{"formula": "alpha-titanium nitride iodide", "sg": "Pmmn", "case": "300 K", "xc": "r2SCAN+rVV10", "median speed of heat-carrying phonons along the lowest-κ direction [km s⁻¹]": 1.6, "median phonon scattering time for heat-carrying modes in the direction of poorest heat conduction [ps]": 91}